First-principles data

GGA-PBEsol run on monoclinic VZnCd2Ga3 [C2/m] finished: K0 = 94 GPa